{"compound": "amorphous SiO2 with 4.1×10¹⁴ OH/cm²", "system": "reaction [C4H7O2]* + Ru(tmm)(CO)3 → [C4H7O2]Ru(tmm)(CO)2* + CO (Ru(tmm)(CO)3 = tricarbonyl(trimethylenemethane)ruthenium) at a full inhibitor layer of butanoic acid (bound by nPrCOOH + OH* → C4H7O2* + H2O; 3.4 per nm²), less one molecule per cell,, A = 1.45 nm² per cell", "method": "optB88-vdW//r2SCAN+rVV10", "remark": "not checked against measurements; an unconfirmed saddle; one patch of a glass that a learned potential made; the slab has a lower form", "ΔE_TS (vs. separated reactants) [eV]": 0.85, "energy barrier with respect to the adsorbed state [eV]": 1.65}
{"compound": "amorphous Al2O3 with 7.2 OH per nm²", "system": "reaction W(CO)6 → W(CO)5* + CO at a full inhibitor layer of (dimethylamino)trimethylsilane (bound by SiMe3(NMe2) + H* → SiC3H9* + C2H7N; 2.7 per nm²), less one molecule per cell,, 1.11 nm² cell", "method": "r2SCAN+rVV10", "remark": "not checked against measurements; one patch of a glass that a learned potential made; the slab has a lower form", "ΔE_TS (vs. separated reactants) [eV]": 0.76, "energy barrier with respect to the adsorbed state [eV]": 1.46, "ΔE_TS = E_TS(with inhibitor) − E_TS(without inhibitor), best site on each surface [eV]": 0.22, "energy change of reaction from isolated reactants to adsorbed products [eV]": -0.14, "reaction energy including product desorption, relative to the separated reactants [eV]": 0.11}
{"compound": "β-Si3N4(0001) with 6.0 OH/nm² and 6.0 NH/nm²", "system": "reaction N-H* + Hf(NMe2)4 → N-Hf(NMe2)3* + HNMe2 (Hf(NMe2)4 = tetrakis(dimethylamido)hafnium) at a full inhibitor layer of (dimethylamino)trimethylsilane (bound by SiMe3(NMe2) + H* → SiC3H9* + C2H7N; 2.0 per nm²), A = 1.50 nm² per cell", "method": "ωB97M-V//r2SCAN+rVV10", "remark": "not checked against measurements; from a constrained structure, not a true saddle; the slab has a lower form", "ΔE_TS (vs. separated reactants) [eV]": 4.90, "energy barrier with respect to the adsorbed state [eV]": 5.50, "ΔE_TS = E_TS(with inhibitor) − E_TS(without inhibitor), best site on each surface [eV]": 5.30}
{"compound": "Ru (0001), bare", "system": "reaction Hf(NMe2)4 → Hf(NMe2)3* + NMe2* (Hf(NMe2)4 = tetrakis(dimethylamido)hafnium) at a full inhibitor layer of ethanethiol (bound by EtSH → C2H5S* + ½ H2; 6.3 per nm²), A = 1.57 nm² per cell", "method": "rev-vdW-DF2//r2SCAN+rVV10", "remark": "not checked against measurements; a structure isn't fully relaxed; from a constrained structure, not a true saddle", "ΔE_TS (vs. separated reactants) [eV]": 4.39, "energy barrier with respect to the adsorbed state [eV]": 4.88, "ΔE_TS = E_TS(with inhibitor) − E_TS(without inhibitor), best site on each surface [eV]": 6.95}
{"compound": "bare W(110)", "system": "reaction Mo(PhEt)2 → C16H19Mo* + H* (by C-H scission; Mo(PhEt)2 = bis(ethylbenzene)molybdenum) at a full inhibitor layer of aniline (bound by aniline → C6H6N* + ½ H2; 2.0 per nm²), less one molecule per cell,, 1.48 nm² cell", "method": "rev-vdW-DF2//r2SCAN+rVV10", "remark": "not checked against measurements; a structure isn't fully relaxed", "ΔE_TS (vs. separated reactants) [eV]": -2.65, "ΔE_TS = E_TS(with inhibitor) − E_TS(without inhibitor), best site on each surface [eV]": 0.59, "energy change of reaction from isolated reactants to adsorbed products [eV]": -3.06}
{"compound": "amorphous HfO2 with 6.7 OH per nm²", "system": "reaction O-H* + HfCl4 → O-HfCl3* + HCl at a full inhibitor layer of ethanol (bound by EtOH + OH* → C2H5O* + H2O; 5.9 per nm²), 1.19 nm² cell", "method": "rev-vdW-DF2//r2SCAN+rVV10", "remark": "not checked against measurements; one patch of a glass that a learned potential made", "ΔE_TS (vs. separated reactants) [eV]": 1.16, "energy barrier with respect to the adsorbed state [eV]": 1.64, "ΔE_TS = E_TS(with inhibitor) − E_TS(without inhibitor), best site on each surface [eV]": 2.47, "energy change of reaction from isolated reactants to adsorbed products [eV]": -0.19, "reaction energy including product desorption, relative to the separated reactants [eV]": 0.39}
{"compound": "clean TiN (100) facet", "system": "reaction Mo(PhEt)2 → Mo(PhEt)* + PhEt* (Mo(PhEt)2 = bis(ethylbenzene)molybdenum) at a full inhibitor layer of acetylacetone (enol) (bound by Hacac → C5H7O2* + ½ H2; 3.4 per nm²), less one molecule per cell,, A = 1.78 nm² per cell", "method": "r2SCAN+rVV10", "remark": "not checked against measurements; from a constrained structure, not a true saddle", "ΔE_TS (vs. separated reactants) [eV]": 4.69, "ΔE_TS = E_TS(with inhibitor) − E_TS(without inhibitor), best site on each surface [eV]": 4.72}